formula	system	functional	remark	result
monoclinic ZrO2	vacant O site complexed with Mg incorporated on the Zr sublattice, charge -2, on the O site with 4 Zr at 2.15 to 2.27 Å, atom: O with 2 Zr at 2.00 to 2.09 Å and 1 Mg at 2.02 Å, 2.0 Å from the defect	r²SCAN	the vacancy's electrons may be shared out unevenly	net Bader charge on O in the ground state -1.33 e; O Bader charge variation ΔQ with respect to the perfect lattice -0.03 e
hydroxylated (-111) surface of monoclinic HfO2 with 2.3 terminal and 2.3 bridging OH groups per nm²	O atom (in C3H8AlO2; bonded to C and Al, and to Hf of the surface) of the adsorbed product of the step O-AlMe(OiPr)* + H2O → O-Al(OH)(OiPr)* + CH4 (earlier: AlMe2(OiPr) monomer binds at O-H and loses Me as CH4), adsorbate coverage of 0.76 per nm²	r2SCAN on r2SCAN+rVV10 geometries	the product may have lower forms	O Bader charge (ground state) -1.36 e; Bader charge on O in the core-hole state, including the charge of the hole -0.79 e; ΔN_Bader of the adsorbate (core-hole state minus ground state, overestimates charge transfer) 0.18